Calculations on Al1 Ga1 Ni1 (Pnma, #62) with r2SCAN yield a mean Bader basin volume (Ni) of 17.9 Å³, a mean Bader basin volume (Ga) of 17.6 Å³ and a mean Bader basin volume (Al) of 8.4 Å³.